Computed values

orthorhombic PbHgSe2 (space group Pmc21) | DFT-LDA (remark: doubtful: it includes the strain energy of another functional's geometry) | energy of formation -0.21 eV per atom